Simulation summary

- one additional O atom incorporated in an amorphous Ti35Al15N50 matrix, in one cell, at the most stable site, with nearby atoms Al 1.80, Al 1.89, Al 1.92, Ti 2.23 Å away: r²SCAN (remark: a learned potential made the glass) Bader effective charge of O -1.66 e, approximate volume change per added O atom -4.5 Å3, largest displacement of any host atom (here N) 0.41 angstrom
- Ta(NtBu)(NEt2)3 adsorbed on Si(100)-(2×1), with one OH and one H on each dimer, and every OH on the same side of the row, coverage 0.42 per nm², intact: RPBE-D3//r2SCAN+rVV10 (remark: not checked against measurements; at best metastable, as a reacted form is lower in r2SCAN+rVV10) adsorption energy E_ads (negative = exothermic) -0.96 eV